crystal	space group	method	remark	result
Ir4Sb4Se3Te	R3, no. 146	PET-OMAD-S (machine-learned potential)	-	bulk modulus B 135 GPa
CSiTi2	P63/mmc, no. 194	PBEsol	-	cell volume per atom 12.6 Å³ per atom
LiReCl6	C2/m	rVV10	-	cell volume per atom 23.0 Å³ per atom
Al2GaInLa	Cmcm, no. 63	MACE-MPA-0 (machine-learned potential)	-	formation energy per atom -0.38 eV/atom
AlIn6N7	I-4m2, no. 119	AM05	doubtful: the gap is so narrow that the bands may be crossed or inverted	theoretical band gap 0.05 eV
CaIrTi	P4/nmm, no. 129	PBEsol	without LO-TO splitting	highest-frequency Γ mode without LO–TO splitting 288 cm⁻¹
CuHfZnZr	P4mm, no. 99	PET-OMat-S (machine-learned potential)	-	formation energy per atom -0.17 eV/atom
AlCuHf	P4/nmm, no. 129	AM05	-	cell volume per atom 16.3 Å³ per atom